Calculated properties

- NaLiHgSiS₄ (I4̄): r2SCAN+rVV10 ΔHf -1.0 eV atom⁻¹
- Sc2NiCu3 (R-3m): r2SCAN ΔHf -0.3 eV atom⁻¹
- VBO4 (P21/c): r2SCAN ΔHf -2.5 eV atom⁻¹
- Nb₄MoGe₃ (I4/mcm): r2SCAN ΔHf -0.5 eV atom⁻¹
- Mg2InAlO5 (R3m): r2SCAN ΔHf -2.7 eV atom⁻¹
- InGaO₂(OH)₂ (P2₁/m): HSE06+D3 ΔHf -1.6 eV atom⁻¹
- CsScIr₅Si₂ (P4/mmm): r2SCAN ΔHf -0.5 eV atom⁻¹
- Si₂AsPCl₂ (P2₁): PBE0 ΔHf -0.6 eV atom⁻¹
- Na₃NbO₄ (I4̄3m): r2SCAN ΔHf -2.4 eV atom⁻¹
- RhPO₄ (Pnma): r2SCAN ΔHf -1.7 eV atom⁻¹
- InGa2S4 (Imm2): r2SCAN+rVV10 ΔHf -0.8 eV atom⁻¹
- KPb₁₂MoS₁₄ (R3̄): r2SCAN ΔHf -0.7 eV atom⁻¹
- Cs₂LiFe(AsO₄)₂ (Pc): r2SCAN+U ΔHf -1.9 eV atom⁻¹
- Cr₂TiO₈ (C2/m): r2SCAN+rVV10 ΔHf -2.2 eV atom⁻¹
- Ti13S14 (Pm): r2SCAN ΔHf -1.6 eV atom⁻¹
- Pd3IrTe4 (P-3m1): r2SCAN ΔHf -0.3 eV atom⁻¹